Calculated properties

Crystal	System	Method	Remark	a_iso(¹¹⁹Sn) [MHz]	Anisotropic ¹¹⁹Sn hyperfine coupling constant b (A∥ = a + 2b) [MHz]
rutile SnO2	Ti_Sn center, charge +1, spin 1/2, about C2v symmetry, nucleus: Sn with 6 O at 2.05 to 2.09 Å, 4.83 Å from the atom with the most spin, mean of 4 alike	PBEsol on HSE06 geometries	the isotropic part lacks core polarization	23.0	-0.21